First-principles data

Calculations on the gas-phase oxidative addition of HCl to Pt(CH$_{2}$CHCH$_{2}$)$_{2}$ to form PtH(CH$_{2}$CHCH$_{2}$)$_{2}$Cl with ωB97X-D3(BJ) yield a q$_{Hirshfeld}$(Pt) in the first reactant of 0.27 e, a R_Cl–H (reacting bond in reactant 2) of 1.28 Å, a Mayer bond order (MBO) of the reactive Cl–H bond in the second reactant of 0.99 and a Hirshfeld charge of the chlorine atom in the second reactant of -0.13 e.
Calculations on a substitutional F impurity at the O site next to a substitutional C impurity at the O site (F$_\text{O}$–C$_\text{O}$) in ordered Hf$_{0.5}$Zr$_{0.5}$O$_{2}$ in Pc (polar orthorhombic phase, Hf and Zr in alternate (001) planes, charge 0, spin 1/2, on the O site with 1 Hf and 2 Zr at a mean 2.11 Å and the O site with 2 Hf and 2 Zr at a mean 2.19 Å, about C1 symmetry, nucleus: C with 2 Hf at 2.15 to 2.26 Å and 2 Zr at 2.20 to 2.22 Å, part of the defect and with the most spin) with r2SCAN on HSE06 geometries (remark: this charge is never the stable one) yield a local spin population from Voronoi analysis of 0.666 electrons.
With HSE06 ΔSCF on r2SCAN+rVV10 geometries, we obtain for an N atom (in C8H25HfN4; bonded to 2 C and Hf; one of 3 alike) of reacted Hf(NMe2)4 (split into C6H18HfN3 (on O) and C2H7N (with H from the slab, with no bond to the surface)) on AlN(10-10), with one OH on each top Al and one H on each top N (coverage 1.08 per nm²) (remark: not checked against measurements; the surface is metastable, as it has a lower form; other products may be lower) a N 1s CLS vs. the N site with one Hf and 2 C as bonded neighbours in gas-phase TDMAHf of -1.30 eV.
Calculations on a vertically stacked bilayer of PtSSe over PtS$_{2}$ (PtSSe ordered Se-Pt-S from below) at the midway point between AbC AbC and AbC BcA stacking (atomic planes listed from the bottom, A/B/C for anions, layers strained to share one in-plane unit cell) with rev-vdW-DF2 (remark: not checked against measurements) yield a potential step (top vacuum minus bottom vacuum) of -525.8 mV.
With DFT (PBEsol), we obtain for the band of the scissor of CH2 bonded to C and two Mo (one mode per cell) at the reacting site after the step Et* → CH2=CH2* + H* (earlier: Et is adsorbed alone) on clean Mo(110) (1.1 nm² per periodic cell) (remark: not checked against measurements; the product may have lower forms) an IR intensity per cell with the field normal to the surface of 3.0 km/mol.
With HSE06 hybrid DFT, we obtain for a silicon vacancy (V_Si) in the vicinity of the Si(001)-Al$_{2}$O$_{3}$ interface (in Si, d = 4.6 Å from interface 1 (top Si(001) face/Al$_{2}$O$_{3}$), site CN = 4 (Si)) (remark: one site in one model) a total spin moment in charge state 0 of 0.00 Bohr magnetons and a minimum silicon–silicon separation across the vacancy in the 0 charge state of 2.69 Å.
With r2SCAN ΔSCF, we obtain for a substitutional Te impurity at the O site (Te$_\text{O}$) in beta-Ga$_{2}$O$_{3}$ in C2/m (charge +2, on the O site with 3 Ga at 1.84 to 1.94 Å, atom: O with 2 Ga at 1.93 to 2.08 Å and 1 Te at 2.04 Å, 2.0 Å from the defect) (remark: such values missed their lab check) an O 1s binding energy shift with respect to the corresponding site in the pristine bulk of 1.56 eV, an O 1s XPS chemical shift vs. the mean of all oxygen sites in the defect-free crystal of 1.33 eV, an initial-state component of the oxygen 1s XPS chemical shift, referenced to the same crystallographic site in the defect-free host of 2.14 eV and a ΔE$_{B}$(O 1s) due to final-state effects (vs. the same site in the pristine host) of -0.58 eV.
With HISS, we obtain for an N-vacancy–2F complex near the interface of an Al$_{2}$O$_{3}$ overlayer on Al$_{0.25}$Ga$_{0.75}$N(0001) (1.5 Å from the Al$_{2}$O$_{3}$/Ga-face Al$_{0.25}$Ga$_{0.75}$N(0001) interface (interface 1), on the Al$_{0.25}$Ga$_{0.75}$N side) (remark: one site in one model; the defect moves or rebonds away from this site; a lower state of another sort isn't counted; includes a wider rearrangement of the stack; not checked against measurements) a binding energy relative to 2 free F atoms (positive if bound), Fermi level at the VBM of Al$_{0.25}$Ga$_{0.75}$N of 4.57 eV.
With r2SCAN meta-GGA, we obtain for interstitial B at the coincidence interface of B20 CoSi(001) with N-terminated TiN(111) (most stable site, one solute atom per 1.15 nm², matched at 6:15 surface cells, rotated by 0°, TiN strained by 1.5% and -2.4%) (remark: an idealized interface, with no sites tried inside the TiN; r2SCAN probably overstates its magnetism; may not be fully relaxed; the host has moments that may be an artifact; the interface was relaxed in a higher electronic state) a solute-to-nearest-N distance for the B solute of 1.40 Å, a solute-to-nearest-Co distance for the B solute of 1.86 Å, a B solute charge from Bader analysis of 0.64 e and an atomic volume of the B solute (Voronoi) of 8.2 Å3.
Calculations on an O vacancy defect next to a substitutional Mg impurity at the Hf site (Vac$_\text{O}$–Mg$_\text{Hf}$) in polar orthorhombic HfO$_{2}$ in Pca2$_{1}$ (charge +1, spin 1/2, on the O site with 3 Hf at a mean 2.10 Å, about C1 symmetry, nucleus: O with 1 Mg at 2.06 Å and 3 Hf at 2.10 to 2.21 Å, 2.86 Å from the atom with the most spin) with PBEsol on HSE06 geometries (remark: this charge is never the stable one; the electron may be partly the host's own) yield an a$_{iso}$(¹⁷O) of -2.34 MHz, a ¹⁷O anisotropic hfi parameter (A∥ − a)/2 of -5.21 MHz and a local spin population from Voronoi analysis of 0.032 electrons.
With ωB97X-D3(BJ), we obtain for the transition state for gas-phase ligand exchange between ReF$_{6}$ and AlI$_{3}$ to give ReF$_{5}$I and AlFI$_{2}$ (doublet PES, step 1 of 2) an absolute value of the imaginary frequency of 84 cm-1, a net Hirshfeld charge on the first reactant moiety of 0.21 e and a sum of atomic spin populations over the first reactant of 0.97.
With r2SCAN on HSE06 geometries, we obtain for a substitutional Au impurity at the Ga site (Au$_\text{Ga}$) in hexagonal GaN (charge 0, spin 1, about Cs symmetry, nucleus: Ga with 4 N at 1.94 to 1.95 Å, 3.23 Å from the atom with the most spin) (remark: the ground state is unsure) a C$_{Q}$(⁶⁹Ga) of 6.28 MHz and a local spin population from Voronoi analysis of 0.001 electrons.
With DD-PBE0 on HSE06 geometries, we obtain for a substitutional N impurity at the O site next to a substitutional Cl impurity at the O site (N$_\text{O}$–Cl$_\text{O}$) in monoclinic O$_{2}$Zr in P2$_{1}$/c (charge -1, spin 1/2, on the O site with 4 Zr at a mean 2.21 Å and the O site with 3 Zr at a mean 2.09 Å, about C1 symmetry, nucleus: Zr with 7 O at 2.06 to 2.30 Å, 5.56 Å from the atom with the most spin) (remark: not checked against measurements) a ⁹¹Zr quadrupole coupling constant C$_{Q}$ of -25.5 MHz.
With r2SCAN ΔSCF on r2SCAN+rVV10 geometries, we obtain for a Si atom (in C4H11O2Si; bonded to H and 2 O, and to O of the surface) of the adsorbed product of the step O-Si(OEt)3* → O-SiH(OEt)2* + MeCH=O (earlier: Si(OEt)4 binds at O-H and loses OEt as EtOH) on α-cristobalite SiO$_{2}$(101) slab with single (Q3) silanols at a coverage of 4.9 nm⁻² (θ = 0.61 nm⁻²) (remark: its lab check passed, but had no case like this; the product may have lower forms) a Si 2p3/2 core-level binding energy (CLBE, from the surface's pre-adsorption vacuum level, aligned to one measured peak) of 108.23 eV, a ΔBE(Si 2p3/2) vs. the substrate peak of -0.42 eV, an initial-state contribution to the Si 2p3/2 core-level shift relative to the substrate peak of -0.41 eV and a screening component of the substrate-referenced silicon 2p3/2 binding-energy shift of -0.01 eV.
With transition-state theory on r2SCAN+rVV10, we obtain for one H2O molecule in a-GeO$_{2}$ (at the migration bottleneck of one glass model, centred 2.01 Å from the nearest atom before gas insertion, tightest contact 1.93 Å from guest H to host O) (remark: not checked against measurements; a learned potential made the glass; may hold only below about 10^-1 Pa; one of the path's saddles is unconfirmed, so the barrier may be too low; a lower path may be missing; uncertain by an order of magnitude or more; a real film may be far more permeable) a log₁₀[P/(mol m⁻¹ s⁻¹ Pa⁻¹)] (that cell, dilute gas, 25 °C) of -13.5.
With rev-vdW-DF2, we obtain for the surface reaction CH$_{3}$OH_ads → CH$_{3}$O_ads + H_ads on single-crystal Rh(100) (remark: not checked against measurements) a reaction energy at infinite separation of the adsorbed species of -0.36 eV.
Calculations on a substitutional Rh impurity at the Ir site (Rh$_\text{Ir}$) in IrO$_{2}$ in P4$_{2}$/mnm (Δμ$_{i}$ ≤ 0 and vacancy E$_{f}$ ≥ 0 as the only bounds on the rich limits, no limits from other compounds) with PBEsol on r2SCAN geometries (remark: not checked against measurements) yield a dissolution energy of Rh from bulk Rh (Ir-rich) of -0.21 eV and a dissolution energy of Rh from bulk Rh (O-rich) of -2.86 eV.
Calculations on Si dangling bond back-bonded to two Si and one O near the HfSiO$_{4}$/Si(001) interface (0.6 Å into the Si from interface 2, the lower (001) face of Si against HfSiO4, total charge 0, reaction: Si-F + H2O → Si-OH + HF) with HSE06 + transition-state theory with a kT/h prefactor (remark: one path at one site in one model; not checked against measurements) yield a log10 of the forward rate constant (s⁻¹) from the ZPE-corrected barrier at 125 °C of -10.4, a log10 of the forward rate constant (s⁻¹) from the ZPE-corrected barrier at 400 °C of -0.6, a log10(k$_{reverse}$ [s⁻¹]) at 125 °C, incl. ZPE of 0.4 and a log10(k$_{reverse}$ [s⁻¹]) at 400 °C, incl. ZPE of 5.7.
With r2SCAN meta-GGA, we obtain for vacancy-compensated monoclinic P21/c HfO$_{2}$ (6.25 cation% La, 1.56% of O sites vacant) with the dopants in successively filled adjacent cation layers perpendicular to [010] of the polar phase (supercell of Hf$_{30}$La$_{2}$O$_{63}$, σ$_{ij}$ = 0 for all components) (remark: not checked against measurements) an orientationally averaged ε$_{∞}$ of 4.54.
With HSE06 hybrid DFT, we obtain for a near-interface V_Ga-H defect in a pseudomorphic Al$_{0.25}$Ga$_{0.75}$N/GaN(0001) heterostructure (4.2 Å into the Al0.25Ga0.75N from interface 1, the Ga face, (0001), of GaN against Al0.25Ga0.75N) (remark: one site in one model; this method missed its lab check) a 14N isotropic hyperfine interaction at the main spin-bearing atom, charge state -1 of 33.0 MHz.
With G0W0@ωB97X-D3(BJ)//ωB97X-D3(BJ), we obtain for gaseous NMe2Pr (name: N,N-dimethylpropylamine) an ionisation energy of occupied level 7, counted from the highest, degenerate levels grouped of 14.5 eV, an ionisation energy of occupied level 8, counted from the highest, degenerate levels grouped of 14.9 eV, an ionisation energy of occupied level 9, counted from the highest, degenerate levels grouped of 15.6 eV, an ionisation energy of occupied level 10, counted from the highest, degenerate levels grouped of 16.3 eV and an ionisation energy of occupied level 11, counted from the highest, degenerate levels grouped of 18.8 eV.
With r2SCAN+rVV10, we obtain for the band of the bend of OH bonded to two Al (mixed with the symmetric N-C stretch of CH3 bonded to N; rock of CH3 bonded to N; the higher in wavenumber of 2 such; one mode per cell) at the reacting site before the step O-H* + O-SiMe2(NMe2)* → (O)2SiMe2* + HNMe2 (earlier: SiMe2(NMe2)2 binds at O-H and loses NMe2 as HNMe2) on hydroxylated α-Al2O3(0001), with 15.3 bridging OH per nm² (1.4 nm² cell) (remark: such values missed their lab check in r2SCAN+rVV10) a harmonic frequency ω of 1011 cm-1.
With HSE06 on r2SCAN geometries, we obtain for an O atom (bonded to 1 Ga and 2 Zn; to 1 Ga and 3 Zn without the defect; 2.17 Å from the defect) at an O vacancy (charge +2; the missing O was bonded to 1 Ga and 3 Zn; nearest metals Ga at 2.1 Å, Zn at 2.4 Å, Zn at 2.4 Å, Zn at 2.6 Å and Zn at 3.3 Å) in amorphous gallium-zinc oxide (1:2 Ga:Zn) (remark: such values missed their lab check; a learned potential made the glass; includes a lasting rearrangement of the glass) an oxygen-17 quadrupolar coupling C_Q of 4.91 MHz.
With r2SCAN on HSE06 geometries, we obtain for a substitutional Zn impurity at the Hf site (Zn$_\text{Hf}$) in hafnon (HfO$_{4}$Si) (charge -1, spin 1/2, about Cs symmetry, nucleus: Hf with 8 O at 2.08 to 2.30 Å, 2.16 Å from the atom with the most spin) (remark: this charge is never the stable one) a local spin population from Voronoi analysis of -0.010 electrons.
With rev-vdW-DF2, we obtain for a bilayer of PtSSe (Se-Pt-S from the bottom) on H-MoTe2 in AbA CbA stacking (atomic planes listed from the bottom, A/B/C for anions, layers strained to share one in-plane unit cell) (remark: not checked against measurements) a potential step (top vacuum minus bottom vacuum) of -887.0 mV, an interlayer shear mode of rigid layers of 13.1 cm-1 and a LB mode frequency (rigid-layer approximation) of 22.0 cm-1.
Calculations on the transition state of the gas-phase ligand exchange MoO2(acac)2 + SiH(CH3)3 → MoH(O)2(acac) + Si(CH3)3(OC(CH3)(CHC(CH3)(O))) (singlet path; acac: acetylacetonate) with ωB97X-D3(BJ) yield an absolute value of the imaginary frequency of 123 cm-1, a r_Mo–Si (extra reactant–reactant bond) of 3.32 Å, a Mayer bond order of the additional Mo–Si bond between the two reactants of 0.21 and a net Hirshfeld charge on the first reactant moiety of 0.01 e.
Calculations on an O vacancy defect next to a substitutional N impurity at the O site (Vac$_\text{O}$–N$_\text{O}$) in O$_{4}$SiZr in I4$_{1}$/amd (charge 0, spin 1/2, about Cs symmetry, nucleus: N with 1 Si at 1.64 Å and 2 Zr at 2.11 to 2.12 Å, part of the defect, 1.64 Å from the atom with the most spin) with HSE06 hybrid DFT (remark: this charge is never the stable one) yield an isotropic hyperfine parameter A$_{iso}$ of ¹⁴N of 14.8 MHz, a dipolar hyperfine coupling T of ¹⁴N (A∥ = A$_{iso}$ + 2T) of 6.26 MHz, a ¹⁴N quadrupole coupling constant e²qQ/h of 1.12 MHz, an asymmetry parameter η of 0.25, a local spin population from Voronoi analysis of 0.108 electrons and an atomic s spin population ρ$_{s}$ (PAW sphere) of 0.006 electrons.
Calculations on an O atom (bonded to 1 In and 3 Ga at 1.86 to 2.40 Å) in amorphous indium-gallium oxide (1:5 In:Ga) (no defects, quench #7) with LAK on r2SCAN geometries (remark: such values missed their lab check; a learned potential made the glass; the sign means little, as η is near 1) yield an oxygen-17 quadrupolar coupling C_Q of 2.43 MHz.
With r2SCAN meta-GGA, we obtain for an interstitial W atom in organosilicate glass (SiCOH) with 25% CH$_{2}$ bridges (defect charge 0, energetically preferred site of each cell, arithmetic mean over cells) (remark: the glass is a bond-switching model) a Bader effective charge of W, positive for electron loss of 1.69 e and a total magnetic moment of 1.3 Bohr magnetons.
With r2SCAN meta-GGA, we obtain for an O vacancy holding one H (charge 0; as H on metal; the missing O was bonded to 2 Ga and 1 Zn; nearest metals Ga at 1.8 Å, Ga at 1.8 Å, In at 3.0 Å, Zn at 3.1 Å and Zn at 4.0 Å) in amorphous InGaZnO4 of low density (5.24 g/cm³) (remark: not checked against measurements; a learned potential made the glass; this form is never the stable one in HSE06) a standard deviation σ of the entire In, Ga and H hyperfine pattern in ESR of 729.7 mT, a square root of the second central moment of the full EPR spectrum due to In, Ga and H hyperfine interactions without the nucleus contributing most of 9.3 mT and a spin-density participation ratio normalised to a cell of about 170 atoms of 0.020.
Calculations on a surface Ir atom (bonded to H and 9 Ir, and to N of the adsorbate; 0.3 Å above the adsorbate-free surface's top heavy atom) beside the adsorbed product of the step NH2* → NH* + H* (earlier: NH2 is adsorbed alone) on clean Ir(111) (θ = 0.98 nm⁻²) with r2SCAN+rVV10 (remark: the product may have lower forms) yield a bond distance R(Ir–H) of 1.58 Å, an Ir-Ir bond length (min) of 2.68 Å, a length of the longest iridium–iridium bond of 2.90 Å and an Ir(surface)-N(adsorbate) bond distance of 2.02 Å.
With HSE06 on r2SCAN geometries, we obtain for substitutional Ge on the Si site at the C core of the Lomer edge dislocation in CSi in F$\bar{4}$3m (Burgers vector 1/2⟨110⟩, line along ⟨110⟩, glide plane (001), core structure: 5/7 ring, one defect per 12.3 Å of line) (remark: not checked against measurements; the crystal between the cell's cores is strongly sheared) a lowest-formation-energy charge state in the dislocation core, E$_{F}$ at midgap of 0.00 e and a stable q (bulk site, E$_{F}$ − E$_{V}$ = E$_{g}$/2) of 0.00 e.